vapor-phase conversion of VCl4 and AlI3 into VCl3I and AlClI2 by exchange of ligands / r2SCAN-D4//ωB97X-D3(BJ) (remark: not checked against measurements) / heat of reaction ΔH at 298 K: -10.0 kJ/mol
gas-phase reaction CoCp2 + SiF(OSiH3)3 → CoCpF + Si(OSiH3)3(cyclo[CHCHCHCHCH]), second reactant: a molecular model of a fluoride; surface modeled: silica / ωB97M-V//ωB97X-D3(BJ) (remark: not checked against measurements) / heat of reaction ΔH at 298 K: 170.8 kJ/mol / ΔG_r at 1 bar and 100 °C: 157.2 kJ/mol / ΔG_r at 1 bar and 200 °C: 153.6 kJ/mol / ΔG_r at 1 bar and 300 °C: 150.1 kJ/mol / ΔG_r at 1 bar and 400 °C: 146.6 kJ/mol
the gas-phase reaction MoO2Br2 + Si(NH2)4 → MoO2(NH2)Br + SiBr(NH2)3, second reactant: a molecular model of an amino group; surface modeled: silicon nitride / r2SCAN-D4//ωB97X-D3(BJ) (remark: not checked against measurements; the pair has a much lower bound form, so the molecule may stay on the site instead) / heat of reaction ΔH at 298 K: 8.7 kJ/mol
gas-phase reaction Cu(iPr-amd) + NH2 → Cu(CH3CH(CH3)NC(CH3)NC(CH3)CH3) + NH3, iPr-amd: N,N'-diisopropylacetamidinate / ωB97M-V//ωB97X-D3(BJ) (remark: this method missed its lab check on transition metals' reaction enthalpies) / heat of reaction ΔH at 298 K: -104.0 kJ/mol / ΔG_r at 1 bar and 100 °C: -104.5 kJ/mol / ΔG_r at 1 bar and 200 °C: -105.3 kJ/mol / ΔG_r at 1 bar and 300 °C: -106.1 kJ/mol / ΔG_r at 1 bar and 400 °C: -107.0 kJ/mol
protonolysis channel of the gas-phase RuCl4 + CH3CH(CH3)OH reaction leading to Ru(CH3CH(CH3)O)Cl3 + HCl / r2SCAN-D4//ωB97X-D3(BJ) (remark: the same calculation in ωB97M-V missed its lab check on transition metals' reaction enthalpies; a ground state's spin is unsure) / heat of reaction ΔH at 298 K: 7.4 kJ/mol
gas-phase abstraction WH2Cp2 + O → WHCp2 + OH / ωB97M-V//ωB97X-D3(BJ) (remark: this method missed its lab check on transition metals' reaction enthalpies; strong spin-orbit coupling is left out) / heat of reaction ΔH at 298 K: -127.0 kJ/mol / ΔG_r at 1 bar and 100 °C: -139.1 kJ/mol / ΔG_r at 1 bar and 200 °C: -142.1 kJ/mol / ΔG_r at 1 bar and 300 °C: -145.1 kJ/mol / ΔG_r at 1 bar and 400 °C: -148.1 kJ/mol
gas-phase conversion of BCl(OCH3)2 to B(OCH3)3 via protonolysis by CH3OH with release of HCl / PW6B95-D3(BJ)//ωB97X-D3(BJ) / heat of reaction ΔH at 298 K: -43.1 kJ/mol
gas-phase insertion Si(CH3)3(N(CH3)2) + GeH2 → CH3GeH2Si(CH3)2N(CH3)CH3 / ωB97M-V//ωB97X-D3(BJ) / heat of reaction ΔH at 298 K: -141.6 kJ/mol / ΔG_r at 1 bar and 100 °C: -84.7 kJ/mol / ΔG_r at 1 bar and 200 °C: -68.7 kJ/mol / ΔG_r at 1 bar and 300 °C: -52.8 kJ/mol / ΔG_r at 1 bar and 400 °C: -36.9 kJ/mol
gas-phase oxidative addition Ru(PhEt) + HBr → RuH(PhEt)Br, PhEt: ethylbenzene / ωB97M-V//ωB97X-D3(BJ) (ωB97X-V for some structures) (remark: this method missed its lab check on transition metals' reaction enthalpies) / heat of reaction ΔH at 298 K: -249.7 kJ/mol / ΔG_r at 1 bar and 100 °C: -189.8 kJ/mol / ΔG_r at 1 bar and 200 °C: -173.1 kJ/mol / ΔG_r at 1 bar and 300 °C: -156.3 kJ/mol / ΔG_r at 1 bar and 400 °C: -139.5 kJ/mol
the gas-phase protolysis Ga(OH)2F + H2O → Ga(OH)3 + HF / CCSD(T)//ωB97X-D3(BJ) / heat of reaction ΔH at 298 K: 21.1 kJ/mol
the gas-phase abstraction AlH(CH3)2 + F → AlH(CH2)(CH3) + HF / r2SCAN-D4//ωB97X-D3(BJ) / heat of reaction ΔH at 298 K: -161.3 kJ/mol
gas-phase reaction of SnCl2 with (CH3)3CNH2 giving Sn((CH3)3CNH)Cl and HCl / CCSD(T)//ωB97X-D3(BJ) / heat of reaction ΔH at 298 K: 61.5 kJ/mol
gas-phase oxidative addition of HI to Cu(acac) to give CuH(acac)I, acac: acetylacetonate / r2SCAN-D4//ωB97X-D3(BJ) (remark: the same calculation in ωB97M-V missed its lab check on transition metals' reaction enthalpies; a species has a lower, rearranged form; a species is a high-lying triplet, not what would really form) / heat of reaction ΔH at 298 K: 7.6 kJ/mol
vapor-phase exchange reaction [Ir(hfac)(CO)2] + Al(CH3)3 → Ir(CH3)(CO)2 + [Al(hfac)(CH3)2], hfac: hexafluoroacetylacetonate / ωB97M-V//ωB97X-D3(BJ) (remark: not checked against measurements) / heat of reaction ΔH at 298 K: -16.5 kJ/mol / ΔG_r at 1 bar and 100 °C: -21.7 kJ/mol / ΔG_r at 1 bar and 200 °C: -23.7 kJ/mol / ΔG_r at 1 bar and 300 °C: -25.7 kJ/mol / ΔG_r at 1 bar and 400 °C: -27.9 kJ/mol
gas-phase conversion of WH3Cl2 to WH4Cl via protonolysis by H2 with release of HCl / CCSD(T)//ωB97X-D3(BJ) (remark: the same calculation in ωB97M-V missed its lab check on transition metals' reaction enthalpies; strong spin-orbit coupling is left out) / heat of reaction ΔH at 298 K: 142.0 kJ/mol
the gas-phase oxidative addition NiCl2 + HI → NiHCl2I / ωB97M-V//ωB97X-D3(BJ) (remark: this method missed its lab check on transition metals' reaction enthalpies; spin-contaminated; a species has a lower, rearranged form) / heat of reaction ΔH at 298 K: 134.5 kJ/mol / ΔG_r at 1 bar and 100 °C: 180.4 kJ/mol / ΔG_r at 1 bar and 200 °C: 192.8 kJ/mol / ΔG_r at 1 bar and 300 °C: 205.0 kJ/mol / ΔG_r at 1 bar and 400 °C: 217.2 kJ/mol
vapor-phase conversion of YCl3 and AlH(CH3)2 into YHCl2 and Al(CH3)2Cl by exchange of ligands / PW6B95-D3(BJ)//ωB97X-D3(BJ) (remark: not checked against measurements) / heat of reaction ΔH at 298 K: 60.8 kJ/mol
the gas-phase ligand exchange InHCl2 + SiH4 → InH2Cl + SiH3Cl / CCSD(T)//ωB97X-D3(BJ) (remark: not checked against measurements) / heat of reaction ΔH at 298 K: 24.8 kJ/mol
vapor-phase conversion of IrH2F4 and BH3 into IrH3F3 and BH2F by exchange of ligands / CCSD(T)//ωB97X-D3(BJ) (remark: not checked against measurements; a species has a lower, rearranged form; strong spin-orbit coupling is left out; a species is a high-lying quartet, not what would really form) / heat of reaction ΔH at 298 K: -77.6 kJ/mol
gas-phase formation of Ir(SiHCl2)Cl2 and HCl from IrCl3 and SiH2Cl2 by silylation / ωB97M-V//ωB97X-D3(BJ) (remark: not checked against measurements; strong spin-orbit coupling is left out) / heat of reaction ΔH at 298 K: -97.6 kJ/mol / ΔG_r at 1 bar and 100 °C: -89.2 kJ/mol / ΔG_r at 1 bar and 200 °C: -86.4 kJ/mol / ΔG_r at 1 bar and 300 °C: -83.6 kJ/mol / ΔG_r at 1 bar and 400 °C: -80.8 kJ/mol
oxidative addition reaction RhCl3 + Si2H6 → Rh(SiH3)2Cl3 in the gas phase / ωB97M-V//ωB97X-D3(BJ) (remark: this method missed its lab check on transition metals' reaction enthalpies; a ground state's spin is unsure; a species has a lower, rearranged form; an atom bridges the metal and another atom in the product; a species is a high-lying triplet, not what would really form) / heat of reaction ΔH at 298 K: -109.2 kJ/mol / ΔG_r at 1 bar and 100 °C: -51.7 kJ/mol / ΔG_r at 1 bar and 200 °C: -35.6 kJ/mol / ΔG_r at 1 bar and 300 °C: -19.5 kJ/mol / ΔG_r at 1 bar and 400 °C: -3.6 kJ/mol
gas-phase conversion of MoClF3 to MoF4 via protonolysis by HF with release of HCl / PW6B95-D3(BJ)//ωB97X-D3(BJ) (remark: the same calculation in ωB97M-V missed its lab check on transition metals' reaction enthalpies) / heat of reaction ΔH at 298 K: 17.4 kJ/mol
the gas-phase ligand exchange IrCl(CO)3 + Si2H6 → IrH(CO)3 + SiH3SiH2Cl / PBE0-D3(BJ)//ωB97X-D3(BJ) (remark: not checked against measurements) / heat of reaction ΔH at 298 K: -18.1 kJ/mol
vapor-phase conversion of NbH2Cl3 and BH3 into NbH3Cl2 and BH2Cl by exchange of ligands / ωB97M-V//ωB97X-D3(BJ) (remark: not checked against measurements) / heat of reaction ΔH at 298 K: 24.3 kJ/mol / ΔG_r at 1 bar and 100 °C: 21.6 kJ/mol / ΔG_r at 1 bar and 200 °C: 20.5 kJ/mol / ΔG_r at 1 bar and 300 °C: 19.4 kJ/mol / ΔG_r at 1 bar and 400 °C: 18.3 kJ/mol